Calculated properties

orthorhombic BaTiO3(100) grown on cubic Ge(100) | r2SCAN+rVV10 with HSE06 band edges | hole barrier from the film into the substrate -3.21 eV | electron barrier from the substrate into the film -0.363 eV [experimental value: the interface of Ge with BaTiO3: conduction band offset = 0.1 eV (in size, approximate; epitaxial a-axis film on Ge with half-monolayer Sr template)]
tetragonal InGaAs2(112) [zincblende (110)] grown on tetragonal CuInSe2(110), fit 2 | r2SCAN+rVV10 with HSE06 band edges | hole barrier from the film into the substrate 0.348 eV | electron barrier from the substrate into the film 0.166 eV
tetragonal InGaP2(100) [zincblende (110)] grown on cubic PbS(100) | r2SCAN+rVV10 with HSE06 band edges | hole barrier from the film into the substrate -0.152 eV | electron barrier from the substrate into the film 1.19 eV
cubic CdTe(110) grown on rhombohedral Al2O3(01-12) | r2SCAN+rVV10 with HSE06 band edges | hole barrier from the film into the substrate 3.09 eV | electron barrier from the substrate into the film -3.81 eV
cubic ZnGa2O4(100) grown on tetragonal PbTiO3(210) | r2SCAN+rVV10 with HSE06 band edges | hole barrier from the film into the substrate -1.56 eV | electron barrier from the substrate into the film -0.00169 eV
cubic SnF3(100) grown on cubic SrS(100) | r2SCAN+rVV10 with HSE06 band edges | hole barrier from the film into the substrate -1.85 eV | electron barrier from the substrate into the film -1.29 eV
rhombohedral Ge4As2Te7(0001) grown on trigonal CaMg2Bi2(0001) | r2SCAN+rVV10 with HSE06 band edges | hole barrier from the film into the substrate -0.881 eV | electron barrier from the substrate into the film -1.29 eV
tetragonal Bi2OS2(001) grown on tetragonal BaTiO3(100) | r2SCAN+rVV10 with HSE06 band edges | hole barrier from the film into the substrate 1.87 eV | electron barrier from the substrate into the film -0.478 eV
cubic PbTiO3(100) grown on cubic AlAs(100) | r2SCAN+rVV10 with HSE06 band edges | hole barrier from the film into the substrate -2.09 eV | electron barrier from the substrate into the film -1.36 eV
cubic PtP2(100) grown on tetragonal PbTiO3(100) | r2SCAN+rVV10 with HSE06 band edges | hole barrier from the film into the substrate 1.66 eV | electron barrier from the substrate into the film 0.558 eV
P21/c Ba3As14(010) on P42/mnm SnO2(110) | r2SCAN+rVV10 with HSE06 band edges | hole barrier from the film into the substrate 2.33 eV | electron barrier from the substrate into the film 1.23 eV
tetragonal AlInP2(100) [zincblende (110)] grown on monoclinic Li3TaO4(001) | r2SCAN+rVV10 with HSE06 band edges | hole barrier from the film into the substrate 3.30 eV | electron barrier from the substrate into the film -0.667 eV